crystal, space group, case, functional, result
α-Si3N4, -, "O at the N position (site 4 of 4), 1-in-16 replacement", PBEsol, lattice parameter a 7.800 angstrom; unit cell dimension c 5.644 angstrom; average nearest-neighbor distance at the 3-coordinate dopant site 1.803 angstrom; volumetric strain based on volume per atom 0.832 %
Cd3SSeTe, Cm, -, SevenNet-l3i5 (machine-learned potential), formation enthalpy -0.57 eV/atom
silver copper aluminum oxide (AgCuAl2O4), P-6m2, "(11-20) slab, 5.8-Å-thick slab", PBE, surface formation energy 1.09 J/m^2
titanium molybdenum nitride (TiMo3N2), Imm2, "(100) slab, 8.5-Å-thick slab", PBE, surface formation energy 2.08 J/m^2